DFT results

Q: What does r²SCAN give for LaFe6Pd2TlSb24 (#3) (temperature: 300)?
A: The r2SCAN BTE lattice thermal conductivity along c at 300 K is 2.10 W/(m·K).

Task: estimate the Boltzmann equation in r²SCAN result for BaSr3Zn4Sn19 (#160) (temperature: 300).
Answer: average κ_L at 300 K (BTE, r2SCAN) 0.28 W/(m·K), 300 K lattice thermal conductivity (LTC) in the lowest-κ direction from r2SCAN Boltzmann transport calculations 0.28 W/(m·K), κ_L,max/κ_L,min at 300 K (r2SCAN, BTE) 1.09, average phonon linewidth-to-frequency ratio at 300 K from the Boltzmann transport equation with r2SCAN 6.90 % and fraction of the phonon thermal conductivity carried by interband tunneling at 300 K (r2SCAN BTE) 55.00 %

Q: What does r²SCAN give for Li5AgIn4Al2Te12 (C2)?
A: The computed electronic band gap is 1.9 eV.

Task: estimate the r²SCAN result for tialite (Al2TiO5).
Answer: volume per atom 10 Å³ per atom

Task: estimate the r²SCAN, of the electrons alone, at long wavelengths result for Mg4Ta2WO12 (#148).
Answer: birefringence 0.079 and refractive index (RI) 2.109

Task: estimate the perturbation theory (r²SCAN) result for BaAgP (#194) (temperature: 600, bands: hse06, carriers: holes, doping: 19).
Answer: electronic dielectric constant supplied to AMSET 10.8

Q: What does perturbation theory (r²SCAN) give for AgScS2 (R-3m) (temperature: 600, bands: hse06, carriers: holes, doping: 19)?
A: The electronic dielectric constant supplied to AMSET is 7.9.

Q: What does r²SCAN give for PaGe3 (#221)?
A: The shear modulus μ is 60 GPa and the E is 154 GPa.

Task: estimate the perturbation theory (r²SCAN) result for Au2SbAsTe2 (#9) (temperature: 600, bands: hse06, carriers: holes, doping: 19).
Answer: electronic dielectric constant supplied to AMSET 32.2

Task: estimate the HSE06 result for ZnGaGeN3 (#20).
Answer: HSE06 lattice thermal conductivity in the a direction at 300 K from the phonon BTE 70.18 W/(m·K), b-axis lattice thermal conductivity at 300 K (HSE06, phonon BTE) 74.07 W/(m·K), phonon thermal conductivity along c at 300 K from Boltzmann transport calculations with the HSE06 hybrid functional 81.29 W/(m·K), Λ at κ_cum/κ_L = 0.5 (HSE06 phonon BTE, 300 K) 368.0 nm, directionally averaged lattice thermal conductivity κ_L of the isotopically pure crystal at 300 K from the HSE06 phonon BTE 82.93 W/(m·K) and fraction of the scattering of heat-carrying phonons arising from four-phonon (4ph) processes in an HSE06 Boltzmann transport calculation at 300 K 3.0 %

Task: estimate the an independent-particle absorption spectrum (r²SCAN+rVV10, shifted to HSE06's gap) result for KSe2 (#36).
Answer: photon energy at which the absorption coefficient reaches 1 μm⁻¹ 1.30 eV, static birefringence Δn (IPA) 0.259, polarization anisotropy of the absorption onset 0.50 eV, static refractive index in the independent-particle approximation 2.55, high-frequency dielectric constant ε_∞ in the independent-particle approximation 6.51 and photovoltaic efficiency limit for an absorber thickness of 100 nm 20.8 %

Task: estimate the r²SCAN, from the optical spectrum result for Bi5Ga2O5F6 (#123) (wavelength: 555, thickness: 200).
Answer: Drude plasma frequency 2.57 eV

Task: estimate the r²SCAN result for Ho2Cu2In (#127).
Answer: E_form -0.5 eV per atom

Q: What does full matrix elements in PBEsol, on HSE06's bands give for InSe (R3m) (remark: not converged)?
A: The electron mobility calculated with full electron–phonon matrix elements is 1600 cm² V⁻¹ s⁻¹.

Q: What does r²SCAN+U give for LiCo4GaO8 (#186)?
A: The shear modulus μ is 112 GPa and the E is 289 GPa.

Task: estimate the HSE06 result for Ni3SiO5 (C2/m).
Answer: computed electronic band gap 4.5 eV